Simulation summary

When the band of the O-H stretch of weakly hydrogen-bonded OH bonded to Si (one mode per cell) at the reacting site before the step O-H* + GaMe3 → O-GaMe2* + CH4 on α-cristobalite SiO2(101) with 4.9 single silanols per nm² (1.6 nm² cell) is calculated with r2SCAN+rVV10, the average interatomic distance in the bonds that stretch is 0.968 angstrom, the longitudinal interatomic force constant (Cartesian IFC) of the bond is 47.1 eV/Å² and the H···O hydrogen-bond length is 2.30 angstrom. We ran PBEsol on the band of the Si-Si stretch of SiH3 bonded to Si (mixed with the motion of the slab's own bonds; one mode per cell) at the reacting site after the step Si2H6(g) → Si2H5* + H* (at the two atoms of one dimer (bare Si and bare Si)) on Si(001)-(2×1) surface terminated with hydrogen except at the reaction site (2.4 nm² supercell) (remark: the product may have lower forms) and found that its average interatomic distance in the bonds that stretch is 2.339 angstrom.